DFT results

Y2TeSe2 (Immm, No. 71), selenium antisite on the tellurium site by r2SCAN+rVV10 with HSE06 band edges → charge-state transition level (0/+1) referenced to the VBM 0.04 eV, charge-state transition level (0/+1) under the CBM 2.10 eV
Ge7Si25 (P1, No. 1), germanium vacancy defect, site 1a at 1.0 0.99 0.25 by HSE06 hybrid DFT → charge-state transition level (-1/0) referenced to the VBM 0.67 eV, charge-state transition level (-1/0) under the CBM 0.40 eV, charge-state transition level (-2/-1) referenced to the VBM 0.92 eV, charge-state transition level (-2/-1) under the CBM 0.14 eV